NiPS (Pca2₁, no. 29), (110) face, 7.7 Å film; r²SCAN; DOS within ~0.2 eV of EF 0.421 states/eV per atom
MgFe₂ (Fd-3m, no. 227), Cu replacing Mg (CuMg), 1 in 8; MS-PBEl (remark: doubtful: it includes the strain energy of another functional's geometry); energy of substitution 0.38 eV
AsP₃, Se replacing As (SeAs) in a sheet, 1 in 12; r²SCAN+rVV10 (remark: doubtful); VBM depth below vacuum 5.50 eV
Ca2Au3Al4Si2 (Cmmm), (110) surface, 8.1 Å film; r²SCAN; mean nearest-neighbour (NN) spacing 2.596 angstrom; z_max − z_min of the slab's atomic positions 7.099 angstrom; shortest interatomic distance 2.312 angstrom
La13Zn2 (P-1), neutral Zn vacancy, 30-atom cell, La-rich; vdW-DF-C09 (remark: doubtful: it includes the strain energy of another functional's geometry); formation enthalpy 1.19 eV
CoCu₃In₆ (P3m1, no. 156), (11-20) face, 4.5 Å film; r²SCAN; mean nearest-neighbour (NN) spacing 2.633 angstrom; z_max − z_min of the slab's atomic positions 3.087 angstrom; shortest interatomic distance 2.569 angstrom
ZrTaSn₂Se₈ (P2/m, no. 10), 2D slab, 2 layers; HSE12; calculated band gap Eg 0.00 eV
D022 NbPd3 (I4/mmm), Cd substituting for Pd (site 1 of 2), 1 in 27; HISS; DOS within ~0.4 eV of EF 0.346 states/eV per atom
In₂BiTe (Cmcm, no. 63), (001) face, 6.1 Å film; r²SCAN+D4; surface energy γ 0.25 J/m²
LaCu2, (110) film, about 13 Å thick, with Ge for the outermost Cu; BEEF-vdW; DOS within ~0.2 eV of EF 0.723 states/eV per atom
Ca₂Pt₃CuAl₄ (P-4m2, no. 115), neutral Ca vacancy (VCa), 30-atom cell; HSE; DOS within ~0.4 eV of EF 0.375 states/eV per atom
Sc₈TaSbS₄ (Amm2, no. 38); GGA-PBEsol; atomic volume 19.8 Å^3/atom
W₂Mo₃S₉Se (Cm, no. 8), 2D slab, 1 layer; HSE06+D3(BJ) (remark: doubtful); electron affinity χ 3.94 eV
ε-Ti₂N (P4₂/mnm, no. 136), neutral N vacancy (VN), 24-atom cell; LDA; DOS within ~0.4 eV of EF 0.639 states/eV per atom
MnBiS₂Br (C2/m, no. 12); TM (remark: not the ground state); calculated largest gap near EF 1.009 eV; calculated energy gap between occupied and unoccupied states 1.009 eV
Ba₄PtP (C2/c, no. 15), (001) face, 12.7 Å film; HSE; DOS within ~0.2 eV of EF 0.706 states/eV per atom
Zr₂TiN (Immm, no. 71), neutral C interstitial defect (Cᵢ), 36-atom cell; TASK; DOS within ~0.4 eV of EF 0.548 states/eV per atom
W₂RuPt (I4/mmm, no. 139); PET-OMat-S (machine-learned potential) (remark: without LO-TO splitting); highest Γ-point phonon frequency 227 1/cm
Pt₅Zn (P4/mmm, no. 123), (101) face, 10.7 Å film; optB88-vdW; work function φ 5.36 eV
YWN3 (Ama2), (100) surface, 7.5 Å film; r²SCAN; surface energy γ 1.42 J/m²
Ti₅Pt₃ (P6₃/mcm, no. 193), neutral Pt-on-Ti antisite defect (PtTi) (15-fold site), 32-atom cell; HSE; DOS within ~0.4 eV of EF 0.644 states/eV per atom
Mg3CdSn2O8 (Imm2), neutral Cd-on-Sn antisite, 28-atom cell; r²SCAN; net magnetic moment of the simulation cell (spin only) 2 μB; max. atomic spin moment ms 0.359 μB
CaY₂HfP₄ (P2/m, no. 10), neutral Y vacancy (VY) (site 2 of 2), 32-atom cell; HSE; DOS within ~0.4 eV of EF 0.291 states/eV per atom
Nb₁₁W (Immm, no. 71), neutral Nb vacancy (VNb) (site 5 of 5), 36-atom cell; r²SCAN; greatest distance moved by any host atom 0.192 angstrom